First-principles data

Q: What does r2SCAN meta-GGA give for Ca3Hf4O12Sr (space group #6)?
A: The electronic dielectric constant is 4.09, the lattice contribution to the permittivity ε_latt is 25.5, the index of refraction (n) is 2.02, the birefringence is 0.016, the below-gap reflectance is 0.114 and the electronic part of the polarisability (αel) is 31.3 Å³ per formula unit.

Q: What does r2SCAN meta-GGA give for Al6Ca4O12Te (space group #217)?
A: The αe is 2.88, the polaron binding energy for electrons is 123 meV, the polaronic electron mass is 0.72 m₀, the hole Fröhlich coupling constant is 18.7 and the mean longitudinal optical phonon energy is 41 meV.

Task: estimate the r²SCAN+U result for Cr2IO4P (space group #14).
Answer: single-axis rms displacement u_rms (Cr, 0 K) 0.045 Å, single-axis rms displacement u_rms (P, 0 K) 0.039 Å, single-axis rms displacement u_rms (O, 0 K) 0.057 Å and single-axis rms displacement u_rms (I, 0 K) 0.043 Å

Q: What does r2SCAN meta-GGA give for O3Rb2Ti (space group #64) (at a temperature of 300 K)?
A: The phonon frequency below which 50% of the heat is carried is 44 cm⁻¹ and the phonon frequency below which 90% of the heat is carried is 325 cm⁻¹.

Q: What does HSE06 + spin-orbit coupling give for free carriers (electrons) in CuNa2P (space group #63)?
A: The Seebeck coefficient S at T = 600 K and doping concentration 1e+18 cm⁻³ is -506 μV K⁻¹, the Seebeck coefficient S at T = 600 K and doping concentration 1e+19 cm⁻³ is -313 μV K⁻¹, the Seebeck coefficient S at T = 600 K and doping concentration 1e+20 cm⁻³ is -157 μV K⁻¹ and the Seebeck coefficient S at T = 600 K and doping concentration 1e+21 cm⁻³ is -61 μV K⁻¹.

Task: estimate the HSE06 hybrid DFT result for CrMoO4 (space group I41md).
Answer: electronic dielectric constant 6.43, index of refraction (n) 2.54, birefringence 0.059, below-gap reflectance 0.189 and electronic part of the polarisability (αel) 9.78 Å³ per formula unit

Q: What does r2SCAN meta-GGA give for Cu2HgO4 (space group #141)?
A: The frequency of the most intense IR-active phonon is 594 cm⁻¹, the band strength A of the most intense IR absorption is 2305 km/mol, the infrared intensity sum is 3173 km/mol and the maximum polar-mode LO frequency ωLO is 671 cm⁻¹.

Task: estimate the r2SCAN meta-GGA result for IrSSb (space group #29) (at a temperature of 300 K).
Answer: κL ∥ a (within one 100 nm grain) 9.6 W/(m K), single-grain lattice thermal conductivity κl (b axis, 100 nm grain) 8.2 W/(m K) and κL ∥ c (within one 100 nm grain) 11 W/(m K)

Task: estimate the r²SCAN + spin-orbit coupling result for YWN3 (space group R3c).
Answer: intrinsic conductivity per unit relaxation time (σ/τ) at T = 900 K 0.00064 ×10¹⁸ per Ω m s

Task: estimate the r²SCAN+U result for Cl2LaO2U (space group #99).
Answer: average on-site IFC (La) 186 N/m, average on-site IFC (U) 182 N/m, average on-site IFC (O) 135 N/m and average on-site IFC (Cl) 56 N/m

Q: What does r2SCAN meta-GGA give for N2S3Sc4 (space group #12) (at a temperature of 600 K)?
A: The cubic-to-harmonic force ratio in percent at classical thermal displacements is 21, the four-phonon percentage of the total scattering rate of heat-carrying phonons is 16 and the wave-like tunneling share of κL in percent is 7.

Task: estimate the r²SCAN+U and HSE06 result for K2NiF4-type CrO4Sr2.
Answer: electronic dielectric constant 4.73, lattice contribution to the permittivity ε_latt 23.4, index of refraction (n) 2.17, birefringence 0.032, below-gap reflectance 0.137 and electronic part of the polarisability (αel) 12.1 Å³ per formula unit